Computed values

r2SCAN+U run on Ni2In2O7 (Fd-3m) finished: E_form = -1.29 eV per atom
r²SCAN run on Co₁₉Ir₅ (R3̄m, No. 166) finished: E_form = 0.06 eV per atom
r2SCAN+rVV10 run on Bi₂NaTe₄ (R3̄m, No. 166) finished: E_form = -0.38 eV per atom
r²SCAN run on ordered Ta₀.₅Nb₀.₅N (P6₃mc, No. 186) finished: E_form = -1.32 eV per atom
r2SCAN+rVV10 run on PdAlF7 (P21/c) finished: E_form = -2.47 eV per atom
r2SCAN+rVV10 run on CsK5Mg6F18 (C2/m) finished: E_form = -3.60 eV per atom
r2SCAN+U run on MnO₁₄TiV₄ (P3̄, No. 147) finished: E_form = -2.38 eV per atom
r²SCAN run on AuHgPd₆ (C2/m, No. 12) finished: E_form = -0.12 eV per atom
r²SCAN run on CuF₆Sb (Ia3̄, No. 206) finished: E_form = -2.13 eV per atom
r²SCAN run on G-phase Ni₁₆Sc₆Si₇ finished: E_form = -0.77 eV per atom
HSE06 run on Cu₂ScSe₂Te₂Y (R3m, No. 160) finished: E_form = -1.24 eV per atom
r²SCAN run on Cu₃Po₃SeTa (R3m, No. 160) finished: E_form = -0.20 eV per atom
r²SCAN run on Ru₂Ta (P3̄m1, No. 164) finished: E_form = 0.12 eV per atom
r²SCAN run on Na4RuH6 (P4/mnc) finished: E_form = -0.34 eV per atom
r2SCAN+rVV10 run on Hg2Cd6ZnTe3Se6 (Imm2) finished: E_form = -0.56 eV per atom
r²SCAN run on Cr₈O₃₂Pb₇Pt (P1, No. 1) finished: E_form = -1.68 eV per atom